compound; symmetry; theory; formation energy [eV/atom]; measured
Mn2ThSi2; I4/mmm, #139; r2SCAN; -0.64; -
VNiN; P3m1, #156; r2SCAN; -0.66; -
ZnB2O4; Pc; PBE; -2.09; -
Fe3Cl8; P-3, #147; r2SCAN+U+rVV10; -1.03; -
Al3CuPd2Hf3; P-62m, #189; r2SCAN; -0.64; -
CaUAu4Ga4; P4mm; PBE; -0.40; -
Pt2YLu2; P4/mbm, #127; r2SCAN; -1.13; -
Cr2O3F; Cmcm, #63; r2SCAN+U; -2.35; -
NiLaBaO4; I4mm, #107; r2SCAN+U; -2.60; -
Na2NiF4; Cmmm; r2SCAN+rVV10; -2.68; -
SrLa2Al2O7; I4mm; r2SCANh; -3.54; -
GdAuSi; P63/mmc; PBE; -0.83; -
MgAuIn; P42/mmc; r2SCAN; -0.46; -
rubidium fluoride (RbF); I4_1md, #109; r2SCAN+rVV10; -2.87; RbF (Fm-3m): formation enthalpy -2.847 eV/atom (298 K)
Sn2Li9Si; P3m1, #156; r2SCAN; -0.35; -
Zr4EuS5; R-3m, #166; r2SCAN; -1.75; -